Within harmonic transition-state theory on RPBE//rev-vdW-DF2, AlBrI(a) → AlBr(a) + I(a) on the Al-terminated (110) face of Al3Ta is found to have a log10 k_fwd (s⁻¹) at 200 °C of 7.1, a log10 k_fwd (s⁻¹) at 300 °C of 8.0 and a log10 k_fwd (s⁻¹) at 400 °C of 8.7.
the reaction MoH2Cp2* → MoHCp2* + H* on Si-terminated tetragonal MoSi2(112) was studied in r²SCAN+rVV10//rev-vdW-DF2 (remark: the same calculation in rev-vdW-DF2 missed its lab check), where its activation energy (E_a) relative to the adsorbed reactant state equals 0.40 eV and its E_a,app (from the gas-phase reactant) equals -1.05 eV.
Vacancy-mediated migration of Ti in Ta2N (ditantalum nitride) [P-31m] (occupying the Ta lattice site, associated with a missing Ta atom) was studied in r²SCAN, where its net Bader charge of the Ti atom in the transition state equals 0.99 e, its m_Ti at the TS equals 0.0 μB, its relaxation volume at the saddle point equals -4.8 Å^3, its d_min(Ti-N) at the TS equals 2.58 Å and its d_min(Ti-Ta) at the TS equals 2.68 Å.
The etch step (*O)3SiF + CF2(g) → (*O)2SiF-CF2-*O (CF2 inserting into the Si-O back bond) on (101) surface of α-cristobalite SiO2 with a single-silanol density of 4.9 nm⁻² (cell area 1.63 nm²) was studied in HSE06-D3(BJ)//r²SCAN+rVV10 with a CCSD(T) cluster correction (remark: r2SCAN+rVV10 missed its lab check on barriers), where its energy barrier from the adsorbed reactants to the transition state equals 1.13 eV, its ΔE_TS vs. isolated reactants equals 0.73 eV and its reverse activation energy equals 1.18 eV.